{"formula": "V10Mo(1 0 0)", "sg": "C2/m", "case": "5.3 Å film", "xc": "DFT-PBEsol", "E_surf [J m⁻²]": 3.09}
{"formula": "La3CoAl3Si2", "sg": "P-62m", "xc": "DFT-r2SCAN", "calculated band gap [eV]": 0.00}
{"formula": "ZrCu2In(1 1 0)", "sg": "Fm-3m", "case": "4.5 Å film", "xc": "SG4", "remark": "doubtful: it includes the strain energy of another functional's geometry", "E_surf [J m⁻²]": 1.61}
{"formula": "strontium orthogermanate", "sg": "P21/c", "case": "substitutional phosphorus impurity at the oxygen site (site 1 of 4), 1 in 16", "xc": "r2SCAN+rVV10", "M_tot per cell [μB]": 1, "max. atomic spin moment m_s [μB]": 0.393}